Simulation summary

When Zn on Sn's site next to a vacancy of O in rutile SnO2 (P42/mnm) (charge +1, spin 1/2, about Cs symmetry, nucleus: Sn with 6 O at 1.99 to 2.17 Å, 2.17 Å from the atom with the most spin) is calculated with PBEsol on HSE06 geometries (remark: the isotropic part lacks core polarization), the Fermi contact term of the ¹¹⁹Sn hyperfine interaction is 166 MHz and the A_dip(¹¹⁹Sn) (A∥ = A_iso + 2A_dip) is 4.51 MHz. We ran PBEsol on HSE06 geometries on a nearest-neighbor Sn_Hf–Sn_Hf pair in m-HfO2 (charge -1, spin 1/2, about C1 symmetry, nucleus: Sn with 6 O at 2.03 to 2.21 Å, part of the defect, 4.0 Å from the atom with the most spin) (remark: this charge is never the stable one; the isotropic part lacks core polarization) and found that its Fermi contact term of the ¹¹⁹Sn hyperfine interaction is -1113 MHz and its A_dip(¹¹⁹Sn) (A∥ = A_iso + 2A_dip) is -7.04 MHz.